First-principles data

wurtzite ZnO with 25% Na and 25% Al on the cation sublattice (fully relaxed, single Zn24Na12Al12O48 SQS) was studied in HSE06 hybrid DFT (remark: the same calculation in r2SCAN+rVV10 missed its lab check), where its in-plane optical dielectric constant (perpendicular to c) equals 3.10 and its εzz^∞ (z ∥ c) equals 3.14.